Compound, System, Functional, Remark, Result
"NH₂/NH-terminated amorphous Si₃N₄ (4.3 NH₂/nm², 4.3 NH/nm²)", "bis(ethylcyclopentadienyl)ruthenium adsorbed on a full inhibitor layer of benzotriazole (bound by benzotriazole + NH2* → C6H4N3* + NH3; 3.4 per nm²), 1.16 nm² of surface per supercell", transition-state theory on r2SCAN+rVV10, not checked against measurements; one patch of a glass that a learned potential made; the slab has a lower form; with estimated vibrations, "activation energy for molecular desorption from the Arrhenius equation at 250 °C 0.59 eV; lg(A/s⁻¹) for desorption of the undissociated molecule, T = 250 °C 18.2; log10 of the molecular desorption rate constant in s⁻¹ at 150 °C 11.2; log10 of the molecular desorption rate constant in s⁻¹ at 250 °C 12.5"
"hydroxylated m-ZrO₂(-111), bridging OH coverage 4.5 nm⁻²", "ethanol adsorbed, 1.33 nm² of surface per supercell", transition-state theory on r2SCAN+rVV10, not checked against measurements; includes a rearrangement of the surface, "activation energy for molecular desorption from the Arrhenius equation at 250 °C 1.31 eV; lg(A/s⁻¹) for desorption of the undissociated molecule, T = 250 °C 17.2; log10 of the molecular desorption rate constant in s⁻¹ at 150 °C 1.5; log10 of the molecular desorption rate constant in s⁻¹ at 250 °C 4.5; log10 of the molecular desorption rate constant in s⁻¹ at 350 °C 6.5; log10 of the molecular desorption rate constant in s⁻¹ at 450 °C 8.0"
clean platinum (111) surface, "MoCl5 adsorbed on a full inhibitor layer of acetic acid (bound by AcOH → C2H3O2* + ½ H2; 7.2 per nm²), 1.67 nm² of surface per supercell", transition-state theory on optB88-vdW//r2SCAN+rVV10, "not checked against measurements; each molecule is taken to wait as the bound ion; the adsorbed precursor is ionized, so this holds only at about one per cell; with estimated vibrations", activation energy for molecular desorption from the Arrhenius equation at 400 °C 1.21 eV; log10 of the molecular desorption rate constant in s⁻¹ at 250 °C 5.2; log10 of the molecular desorption rate constant in s⁻¹ at 400 °C 7.8; log10 of the molecular desorption rate constant in s⁻¹ at 550 °C 9.4
bare Ru(0001), "bis(cyclopentadienyl)ruthenium adsorbed on a full inhibitor layer of butanethiol (bound by BuSH → C4H9S* + ½ H2; 5.7 per nm²), 1.57 nm² cell", transition-state theory on r2SCAN+rVV10, not checked against measurements; with estimated vibrations, "activation energy for molecular desorption from the Arrhenius equation at 250 °C 0.40 eV; lg(A/s⁻¹) for desorption of the undissociated molecule, T = 250 °C 16.3; log10 of the molecular desorption rate constant in s⁻¹ at 150 °C 11.5; log10 of the molecular desorption rate constant in s⁻¹ at 250 °C 12.4; log10 of the molecular desorption rate constant in s⁻¹ at 350 °C 13.0"